Experimentally, InGaO3 (β-Ga2O3 type, C2/m) has a band gap of 3.3 eV (approximate). hexagonal InGaO3 (P63/mmc) was studied in DFT-PBEsol, where its calculated band gap equals 1.49 eV.
As measured, BiOI (P4/nmm) has a band gap of 1.8 eV (PbFCl type, approximate). Within GW (G₀W₀@LDA), tetragonal bismuth(III) oxyiodide is found to have a calculated band gap of 2.63 eV.
calcium dicarbide (#166) was studied in HSE06@PBE, where its calculated band gap equals 4.09 eV.
Within PBE0, 2H-copper indium oxide is found to have a calculated band gap of 1.99 eV.
Experimentally, unstrained BN (hexagonal, P63/mmc) has a band gap of 6.4 eV (approximate). Within PBE0@PBE, h-boron nitride (#194) (-1.2% biaxial strain in the (0001) plane) is found to have a calculated band gap of 5.63 eV.
Within DFT-PBE, C2 O6 Sn1 (#21) is found to have a calculated band gap of 2.13 eV.
When unstrained SiO2 (phase not stated) is measured, the band gap is 9.0 eV (indirect). β-tridymite SiO2 (P63/mmc) (-3% uniaxial strain along [1-100]) was studied in DFT-HSE06, where its calculated band gap equals 7.07 eV.
Within DFT-PBE, La2Y2Lu2O9 (P3m1) (-2.4% uniaxial strain along [0001]) is found to have a calculated band gap of 3.60 eV.